hybrid DFT (HSE06) run on 4H-SiC (P63mc), Si on C's site, 4H polytype, charge +1, spin 1/2, on the quasi-cubic site of C, about C1 symmetry finished: integrated spin density summed over all C sites = 0.51 electrons, integrated spin density summed over all Si sites = 0.49 electrons